Simulation summary

A neutral Mg vacancy in Mg3Y3CuZnGa in P3 (27-atom cell, from the pure elements) was studied in r2SCAN, where its ΔE_f equals 1.76 eV.
A Ga dopant on a Cu site in LaCuO₃ in No. 167 (on 1 of 8 sublattice sites) was studied in PBEsol, where its density of states within about 0.4 eV of the Fermi energy equals 0.275 states/eV per atom.
Within r2SCAN, ordered In₀.₅Ga₀.₅P in No. 156 is found to have a formation energy from the elements of -0.40 eV/atom.
A neutral Se vacancy defect (site 2 of 2) in AsSeS in No. 1 (36-atom supercell, referenced to the pure elements) was studied in r2SCAN+D3(BJ), where its ΔE_f equals 0.27 eV.
Within LDA, neutral antisite Se on the Pd sublattice in a sheet of Pd₂Se₃ (supercell size: 20 atoms, chemical potential limit: Pd-rich) (remark: doubtful: it includes the strain energy of another functional's geometry) is found to have a ΔE_f of 1.67 eV.
ZrTi2N3 in P-3m1 was studied in r2SCAN+D3(BJ), where its density of states within about 0.4 eV of the Fermi energy equals 0.378 states/eV per atom.
Within rev-vdW-DF2, the (110) facet of CoV in No. 221 (12.1 Å thick film) is found to have a net magnetic moment μ of 0.65 μ_B/atom.
Within r2SCAN, TiMo₂S₅Se in No. 8 (remark: doubtful: the gap is so narrow that the bands may be crossed or inverted) is found to have a calculated E_g^dir of 0.253 eV.
Within SevenNet-0 (machine-learned potential), MgLaIrGe₂ in No. 119 is found to have an isotropic shear modulus μ (Hill approximation) of 29.08 GPa, an E_VRH of 79.68 GPa, an elastic stiffness constant C11 of 141.5 GPa, an elastic stiffness constant C12 of 67.71 GPa, an elastic stiffness constant C13 of 88.53 GPa and an elastic stiffness constant C33 of 155.7 GPa.
Hg2SSe in I-42d was studied in PBEsol, where its compression modulus equals 56 GPa.
Within r2SCAN, the (101) facet of Sc₃Ir₂Zn in No. 123 (9.1 Å thick film) is found to have a ⟨d_NN⟩ of 2.691 Å, a z_max − z_min of the slab's atomic positions of 7.836 Å and a shortest interatomic contact of 2.550 Å.
Within HSE06, the (001) facet of RbSbO₂ in No. 15 (4.7 Å thick film) is found to have a calculated E_g^dir of 3.750 eV.
Co₃Ga₂Al in No. 123 was studied in HSEsol, where its density of states within about 0.4 eV of the Fermi energy equals 0.330 states/eV per atom.
Within SevenNet-l3i5 (machine-learned potential), Zn₅CdSnO₈ in No. 71 (remark: doubtful: the cell and its end members may not have kept one structure) is found to have a formation energy referenced to the Fm3̄m phases of Cd₆SnO₈ and Zn₆SnO₈ of 21.93 meV/atom.
Within PET-MAD-S 1.6+D3(BJ) (machine-learned potential), RbAlSe2 in C2/c is found to have a formation energy from the elements of -1.36 eV/atom.
Within r2SCAN+D3(BJ), a Bi dopant on a Zr site in ZrTe₅ in No. 63 (on 1 of 6 sublattice sites) (remark: doubtful) is found to have a substitution energy E_sub of 4.00 eV.